{"compound": "MgAgGa2", "space_group": "No. 15", "method": "r2SCAN meta-GGA", "Ag 4d projected DOS at the Fermi level (states/eV per Ag atom)": 0.044, "Ga 4s projected DOS at the Fermi level (states/eV per Ga atom)": 0.099, "Ga 4p projected DOS at the Fermi level (states/eV per Ga atom)": 0.33}
{"compound": "lanthanum tungsten nitride", "space_group": "No. 99", "method": "r2SCAN meta-GGA", "La 5d projected DOS at the Fermi level (states/eV per La atom)": 0.020, "La 4f projected DOS at the Fermi level (states/eV per La atom)": 0.016, "W 5d projected DOS at the Fermi level (states/eV per W atom)": 0.040, "N 2p projected DOS at the Fermi level (states/eV per N atom)": 0.072}
{"compound": "Y6RuGa2", "space_group": "No. 189", "method": "r2SCAN meta-GGA", "Y 4d projected DOS at the Fermi level (states/eV per Y atom)": 1.02, "Ru 4d projected DOS at the Fermi level (states/eV per Ru atom)": 0.37, "Ga 4s projected DOS at the Fermi level (states/eV per Ga atom)": 0.021, "Ga 4p projected DOS at the Fermi level (states/eV per Ga atom)": 0.69}
{"compound": "Rh7SnBi2Te2", "space_group": "No. 12", "method": "r2SCAN meta-GGA", "Te 5p projected DOS at the Fermi level (states/eV per Te atom)": 0.35}
{"compound": "Y6Cu2Al", "space_group": "No. 71", "method": "r2SCAN meta-GGA", "Y 4d projected DOS at the Fermi level (states/eV per Y atom)": 0.86, "Cu 3d projected DOS at the Fermi level (states/eV per Cu atom)": 0.078, "Al 3p projected DOS at the Fermi level (states/eV per Al atom)": 0.27}
{"compound": "Mg3Pd2Sn", "space_group": "P4/mmm", "method": "r2SCAN meta-GGA", "Pd 4d projected DOS at the Fermi level (states/eV per Pd atom)": 0.17, "Sn 5s projected DOS at the Fermi level (states/eV per Sn atom)": 0.085, "Sn 5p projected DOS at the Fermi level (states/eV per Sn atom)": 0.42}
{"compound": "Y2HfNi9", "space_group": "No. 166", "method": "r2SCAN meta-GGA", "Y 4d projected DOS at the Fermi level (states/eV per Y atom)": 0.36, "Hf 5d projected DOS at the Fermi level (states/eV per Hf atom)": 0.59, "Ni 3d projected DOS at the Fermi level (states/eV per Ni atom)": 0.84}
{"compound": "Zr6Ni7Al16", "space_group": "Fm-3m", "method": "r2SCAN meta-GGA", "Zr 4d projected DOS at the Fermi level (states/eV per Zr atom)": 1.01, "Ni 3d projected DOS at the Fermi level (states/eV per Ni atom)": 0.26, "Al 3p projected DOS at the Fermi level (states/eV per Al atom)": 0.20}
{"compound": "La2Tc2Cl", "space_group": "No. 194", "method": "r2SCAN+rVV10", "La 5d projected DOS at the Fermi level (states/eV per La atom)": 0.53, "La 4f projected DOS at the Fermi level (states/eV per La atom)": 0.046, "Tc 4d projected DOS at the Fermi level (states/eV per Tc atom)": 0.32, "Cl 3p projected DOS at the Fermi level (states/eV per Cl atom)": 0.017}
{"compound": "Gd2Sc2Si2C", "space_group": "No. 139", "method": "r2SCAN meta-GGA", "Gd 5d projected DOS at the Fermi level (states/eV per Gd atom)": 0.14, "Gd 4f projected DOS at the Fermi level (states/eV per Gd atom)": 0.007, "Sc 3d projected DOS at the Fermi level (states/eV per Sc atom)": 0.069, "Si 3p projected DOS at the Fermi level (states/eV per Si atom)": 0.028, "C 2p projected DOS at the Fermi level (states/eV per C atom)": 0.020}
{"compound": "Sc6CP2Se3", "space_group": "C2/m", "method": "r2SCAN meta-GGA", "Sc 3d projected DOS at the Fermi level (states/eV per Sc atom)": 0.62, "C 2p projected DOS at the Fermi level (states/eV per C atom)": 0.051, "P 3p projected DOS at the Fermi level (states/eV per P atom)": 0.064, "Se 4p projected DOS at the Fermi level (states/eV per Se atom)": 0.068}
{"compound": "Au4In2SnBi", "space_group": "No. 69", "method": "r2SCAN meta-GGA", "Au 5d projected DOS at the Fermi level (states/eV per Au atom)": 0.078, "In 5s projected DOS at the Fermi level (states/eV per In atom)": 0.13, "In 5p projected DOS at the Fermi level (states/eV per In atom)": 0.40, "Sn 5s projected DOS at the Fermi level (states/eV per Sn atom)": 0.087, "Sn 5p projected DOS at the Fermi level (states/eV per Sn atom)": 0.53, "Bi 6s projected DOS at the Fermi level (states/eV per Bi atom)": 0.038}